DFT results

the gas-phase reaction AsH2Et → AsH2 + Et
functional: a collision-limit estimate on PBE0-D3(BJ)
remark: not checked against measurements
maximum possible log10 k∞ at 200 °C, k∞ in s⁻¹: -8.2
maximum possible log10 k∞ at 300 °C, k∞ in s⁻¹: -3.4
maximum possible log10 k∞ at 400 °C, k∞ in s⁻¹: -0.1

gas-phase reaction Ga(dmae)3 → Ga(dmae)2 + dmae, dmae: 2-dimethylaminoethoxo
functional: a collision-limit estimate on PBE0-D3(BJ)
remark: not checked against measurements
maximum possible log10 k∞ at 200 °C, k∞ in s⁻¹: -19.9
maximum possible log10 k∞ at 300 °C, k∞ in s⁻¹: -12.7
maximum possible log10 k∞ at 400 °C, k∞ in s⁻¹: -7.7